Computed values

Formula & Symmetry & Case & Theory & Result \\
\hline
NaCl(100) [Fm-3m]/SrF2(110) [Fm-3m] & - & - & r2SCAN+rVV10 with HSE06 band edges & valence band offset ΔEv (positive if lower in SrF2) 2.62 eV; conduction band offset ΔEc (positive if lower in SrF2) 0.239 eV \\
Be3Rh2Co2Si & P-4m2 & (111)-oriented surface, nonmagnetic calculation & r2SCAN & specific surface energy 2.80 J/m² \\